the Bethe-Salpeter equation (on r2SCAN's bands) run on tetragonal BaTiO₃ (space group #99) finished: lowest singlet exciton binding energy from the Bethe–Salpeter equation = 0.302 eV, exciton singlet–triplet splitting = 20.7 meV, polarization-maximized oscillator strength of the lowest bright excitonic transition = 2.5 per nm³, total oscillator strength density of the lowest-lying bright exciton = 1.70 per nm³, E(first non-dark singlet) − E(S_1) = 0.000 meV, energy offset ΔE of the lowest optically bright exciton from the lowest singlet state = 0.000 meV
the Bethe-Salpeter equation (on r2SCAN's bands) run on MgSnO3 (space group R3c), gap: G0W0 finished: lowest singlet exciton binding energy from the Bethe–Salpeter equation = 0.327 eV, energy offset ΔE of the lowest optically bright exciton from the lowest singlet state = 0.000 meV, E(first non-dark singlet) − E(S_1) = 0.000 meV, total oscillator strength density of the lowest-lying bright exciton = 0.51 per nm³, polarization-maximized oscillator strength of the lowest bright excitonic transition = 0.8 per nm³